At the HSEsol level, the (11-20) surface of LaRhGe in P63/mmc (6.4 Å film) shows an E_vac − E_F of 3.46 eV. According to PBEsol, the (110) AsBa2 surface in Fm-3m (16.4 Å thick film) has an E_vac − E_F of 2.39 eV.